DFT results

At the MACE-MPA-0 (machine-learned potential) level, PtRe2RuSi2 in Pmn21, #31 (+0.8% isotropic strain within the (010) plane) shows an energy relative to the unstrained cell of 1.043 meV/atom and a mean in-plane stress, positive in tension of 1.456 GPa.